Computed values

hcp Ag (P63/mmc)
functional: DFT (LDA)
electronic density of states near the Fermi level (within about 0.2 eV): 0.275 states/eV per atom
VRH shear modulus G: 39.25 GPa
Young's modulus (Voigt–Reuss–Hill average): 107.3 GPa
elastic constant C11: 200.8 GPa
elastic constant C12: 122.0 GPa
elastic constant C13: 88.72 GPa
experiment: Ag (Fm-3m): Young's modulus = 78 GPa; Ag (fcc, Fm-3m): shear modulus = 30.3 GPa

In2GaAlO6 (P-6m2)
functional: DFT (PBEsol)
remark: without LO-TO splitting
highest Γ-point phonon frequency: 717 1/cm